DFT results

rev-vdW-DF2 gives the reaction CH3CH2C* → CH3CHC* + H* on Ru(10-11) (remark: not checked against measurements) a reaction energy (each species adsorbed separately) of -0.02 eV.
RPBE//rev-vdW-DF2 gives the SiH₃CH₃* fragmentation step giving CH₃* + SiH₃* on an Mo(110) slab (remark: not checked against measurements) a reaction energy (each species adsorbed separately) of -0.40 eV.